Simulation summary

[r²SCAN] amorphous In-Ga-Zn oxide (In:Ga:Zn = 1:3:2), Ga atom (bonded to 3 O and 1 H; to 4 O without the defect; 1.74 Å from the defect) at an O vacancy holding two H (charge +2; as one H on metal and a hydroxyl; the missing O was bonded to 2 Ga and 1 Zn; nearest metals Ga at 1.9 Å, Ga at 2.0 Å, Zn at 2.9 Å, Ga at 3.3 Å and Ga at 3.3 Å) (remark: such values missed their lab check; a learned potential made the glass): quadrupole coupling C_Q of ⁷¹Ga = 25.2 MHz, field-gradient asymmetry η = 0.39
[LAK on r2SCAN geometries] low-density amorphous InGaZnO4 (4.75 g/cm³), Ga atom (bonded to 4 O; 4.00 Å from the defect) at an O vacancy (charge 0; the missing O was bonded to 3 In; nearest metals In at 1.8 Å, In at 1.9 Å, In at 2.3 Å, Ga at 3.2 Å and Zn at 3.6 Å) (remark: such values missed their lab check; a learned potential made the glass): quadrupole coupling C_Q of ⁷¹Ga = 11.2 MHz